Calculated properties

With HSE06 hybrid DFT, we obtain for O_i in a-In-Ga-Zn-O (In:Ga:Zn = 2:1:2) (averaged across sites) (remark: a learned potential made the glass; not checked against measurements, and a related check on crystals missed; the RPA puts such levels lower in energy) a (2−/0) defect level below the bottom of the conduction band of 0.74 eV.
With HSE06 hybrid DFT, we obtain for V_OH defect (one H inside an O vacancy) in amorphous In2O3 (site with 3 In neighbours, averaged over 4 sites) (remark: a learned potential made the glass; not checked against measurements; the RPA puts such levels lower in energy; leaves out sites that trap nothing; some of its traps are shallow in r2SCAN, and may ionise in a larger cell) a (1−/1+) defect level below the bottom of the conduction band of -1.09 eV and a +1/-1 defect level depth below the conduction band edge (positive = below EC), after any hop to a lower-energy site in each charge state of -1.34 eV.